{"formula": "CoPrH", "sg": "I4_1/amd", "case": "non-spin-polarized", "xc": "r²SCAN", "remark": "4f levels left out", "theoretical electronic band gap [eV]": 0.00}
{"formula": "MgLu3N", "sg": "Pm-3m", "xc": "r²SCAN", "magnetization M [μB per atom]": 0.00}
{"formula": "Ir5Ni5Ba6Rb4O30 (10-10) surface", "sg": "P-3m1", "xc": "r²SCAN", "surface energy γ [J/m²]": 0.75}
{"formula": "Rh2FeCuO5", "sg": "P-6m2", "xc": "LDA+U, by the generalised Bloch theorem", "spin-spiral period from the generalized Bloch theorem [Å]": 5}
{"formula": "Rh6YH12", "sg": "R-3", "xc": "r²SCAN", "formation enthalpy [eV atom⁻¹]": -0.19}
{"formula": "MnIrB", "sg": "P-62m", "xc": "r²SCAN", "calculated density [g/cm3]": 12.52, "formation energy ΔEcp relative to the most competing phases [meV per atom]": 39, "cohesive energy [eV atom⁻¹]": 5.89, "total density of states (TDOS) at EF [per eV per atom]": 0.39}
{"formula": "In2YN3", "sg": "Cmc2_1", "xc": "r²SCAN", "atomic volume [Å^3/atom]": 16.4}
{"formula": "Co3Ce2P2N2", "sg": "I4mm", "xc": "r2SCAN+rVV10", "formation enthalpy [eV atom⁻¹]": -1.07}
{"formula": "Hg3BiSe3SBr", "sg": "P6_3mc", "xc": "r2SCAN+rVV10", "calculated density [g/cm3]": 7.79, "formation energy ΔEcp relative to the most competing phases [meV per atom]": 55, "cohesive energy [eV atom⁻¹]": 2.27}
{"formula": "Fe4Os3Ir9", "sg": "Pm-3n", "case": "along: 1 0 0", "xc": "r²SCAN", "[100] ideal tensile strength [GPa]": 37.4, "tensile strain at maximum stress [%]": 16}
{"formula": "Mo2Fe4O9", "sg": "P-1", "xc": "r2SCANh", "atomic volume [Å^3/atom]": 10.4}
{"formula": "AlHg3CuO5", "sg": "P1", "xc": "r2SCAN+rVV10", "magnetization M [μB per atom]": 0.00}
{"formula": "Be19B2C9", "sg": "P6_3mc", "xc": "r2SCAN, at 300 K with vibrations", "r2SCAN volume at 300 K including vibrational effects [Å^3/atom]": 6.91}
{"formula": "Nb2FeMnLaCa2BaO12", "sg": "Cc", "xc": "r²SCAN", "magnetic energy difference ΔE = E_other − EFM (lowest-energy other order) [meV per magnetic atom]": -159}
{"formula": "Cu3TiSi3", "sg": "Cmcm", "xc": "r²SCAN", "formation enthalpy [eV atom⁻¹]": -0.25}
{"formula": "Ti2O3 (titanium(III) oxide)", "sg": "C2/c", "xc": "r2SCAN+U", "compression modulus [GPa]": 194, "expt.": "Ti2O3 (R-3c): bulk modulus = 207.6 GPa (adiabatic)"}
{"formula": "Al3In2Sc2MnO12", "sg": "P-6m2", "xc": "r²SCAN", "calculated density [g/cm3]": 4.99, "formation energy ΔEcp relative to the most competing phases [meV per atom]": 36, "cohesive energy [eV atom⁻¹]": 5.95}
{"formula": "K2FrAs", "sg": "P6_3cm", "xc": "r²SCAN", "magnetization M [μB per atom]": 0.00}
{"formula": "alluaudite-type Na2MnFe2P3O12", "xc": "r2SCAN+U", "modulus of rigidity [GPa]": 52, "modulus of elasticity in tension [GPa]": 136}
{"formula": "Bi2SiTe5", "sg": "P-1", "xc": "r2SCAN+rVV10", "atomic volume [Å^3/atom]": 34.2}
{"formula": "Fe16Nb15Sb16", "sg": "I-43m", "xc": "r²SCAN", "atomic volume [Å^3/atom]": 17.8}
{"formula": "Ru10Sr11O33", "sg": "P-1", "xc": "r²SCAN", "net magnetisation per magnetic atom with non-collinear spins allowed [Bohr magnetons]": 0.00}
{"formula": "Cr5Al2Si", "sg": "I4/mcm", "case": "double counting: fixed, bands: pbesol, kelvin: 600", "xc": "PBEsol+DMFT at 600 K with a fixed double counting", "DMFT magnetic-ion character of the band-edge states (lesser of the two edge values, 0 if there is no gap or a broad band defines it) [%]": 0.00}
{"formula": "PdTaO6B", "sg": "P-3", "xc": "r²SCAN", "atomic volume [Å^3/atom]": 11.4}
{"formula": "GeS2 (germanium disulfide)", "sg": "Cmcm", "case": "(001)-oriented surface", "xc": "r²SCAN", "remark": "perhaps lowered by a distortion", "surface energy γ [J/m²]": 0.06}
{"formula": "Sn2ZnAgTa2TiGe", "sg": "P4/nmm", "xc": "r²SCAN", "magnetization M [μB per atom]": 0.00}
{"formula": "Fe4AlGeSi4", "sg": "P4/mmm", "case": "double counting: fixed, bands: r2scan, kelvin: 600", "xc": "r2SCAN+DMFT at 600 K with a fixed double counting, paramagnetic", "theoretical paramagnetic-phase band gap from dynamical mean-field theory [eV]": 0.0, "ratio of the DMFT effective mass to the band mass": 1.17, "Sommerfeld parameter γ per f.u. in dynamical mean-field theory (DMFT) [mJ/(mol K²)]": 6.0, "largest persistent on-site moment along one axis in the paramagnetic DMFT solution [Bohr magnetons]": 0.07, "largest equal-time local moment along one axis in DMFT [Bohr magnetons]": 1.54}
{"formula": "IrHfAg2O5", "sg": "C2/m", "xc": "r²SCAN", "calculated density [g/cm3]": 9.48, "formation energy ΔEcp relative to the most competing phases [meV per atom]": 61, "cohesive energy [eV atom⁻¹]": 5.29, "total density of states (TDOS) at EF [per eV per atom]": 0.18}
{"formula": "Sn2GaV9 (10-12) surface", "sg": "P-3c1", "xc": "r²SCAN", "E_vac − EF [eV]": 3.92}
{"formula": "AlGdO2", "sg": "P2_1/m", "xc": "r²SCAN", "calculated density [g/cm3]": 5.67, "formation energy ΔEcp relative to the most competing phases [meV per atom]": 265, "cohesive energy [eV atom⁻¹]": 6.16, "total density of states (TDOS) at EF [per eV per atom]": 0.11}
{"formula": "GeSi2N4", "sg": "I-42d", "xc": "r²SCAN", "theoretical electronic band gap [eV]": 3.91}
{"formula": "NiFeBaP2", "sg": "I-4m2", "xc": "r²SCAN", "atomic volume [Å^3/atom]": 18.6}